Simulation summary

r2SCAN+rVV10 run on Y4C5(010)/Li2Se(111) (remark: this method failed a lab check: work of separation) finished: work of separation = 1.27 J/m²